DFT results

| Formula | System | Method | Remark | ¹⁷O C_Q [MHz] | Electric field gradient asymmetry parameter |
|---|---|---|---|---|---|
| amorphous InGaZnO4 of low density (5.24 g/cm³) | O atom (bonded to 2 In and 1 Zn at 1.99 to 2.05 Å), defect-free, quenched sample 1 | DFT (r2SCAN) | such values missed their lab check; a learned potential made the glass | 4.97 | 0.58 |